DFT results

HSE06+D3(BJ) gives TiMoS3Te [P3m1, No. 156] (pressurized to 4 GPa) a calculated band gap of 0.00 eV.
DD-RSH-CAM predicts that NaCa2PO [P4/mmm, No. 123] has a calculated band gap of 2.05 eV.